compound, space group, system, method, remark, result, experimental value
MgBeSi2As4, "I-4, #82", -2% biaxial strain in the (001) plane, hybrid DFT (HSE06), -, strain perpendicular to the (001) plane 1.844 %, -
Hf4NbMoN6, Amm2, -, DFT (LDA), doubtful: it includes the strain energy of another functional's geometry, E_form -1.81 eV atom⁻¹, -
Na2Sn3GeTe6, C2/m, -, DFT-PBEsol, -, E_form -0.37 eV atom⁻¹, -
KRb2Ag3O6, "C2/m, #12", C2/m order with 67% unlike pairs, vdW-DF-cx, doubtful: it includes the strain energy of another functional's geometry, E_form -0.79 eV atom⁻¹, -
AgSbTe2, "Amm2, #38", -, hybrid DFT (HSE06), doubtful: it includes the strain energy of another functional's geometry, E_form 0.00 eV atom⁻¹, "AgSbTe2 (Fm-3m): formation enthalpy -44.5 kJ/mol, or -0.115 eV/atom (298 K, EMF)"
AlSb, -, -, DFT (r2SCAN), -, ρ 4.178 g/cm^3; average distance from each atom to its closest neighbor 2.678 Å; lattice constant a 6.184 Å; mean Al-site bond distance (CN = 4) 2.678 Å, "density 4.26 g/cm³ (300 K), a = 6.136 Å (298 K)"
CuNiCo2O4, "P2/m, #10", -, DFT (r2SCAN), -, E_form -1.10 eV atom⁻¹, -
A15 Mo3Si, Pm-3n, -, DFT-PBEsol, doubtful: two programs disagree under PBEsol, optical extinction coefficient at a wavelength of 589 nm 3.359, -
Ag4SnSiS2Te4, "Cm, #8", +2.4% uniaxial strain along [010], hybrid DFT (HSE06), -, lattice constant a 7.392 Å; unit-cell edge length b 13.70 Å; unit-cell parameter c 6.851 Å; ρ 5.522 g/cm^3; average distance from each atom to its closest neighbor 2.499 Å; shortest center-to-vertex distance in the Si coordination polyhedron 2.185 Å, -
Cu2ZnGeS4, "Ama2, #40", -, HLE17, -, median optical excitation energy 5.875 eV, -
CoRhAl, "P3m1, #156", -, hybrid DFT (HSE06), -, calculated energy gap 0.00 eV, -
VIrCoGe, "P4mm, #99", -, hybrid DFT (HSE06), -, softest optical mode frequency at q = 0 (negative if unstable) 94.56 cm-1, -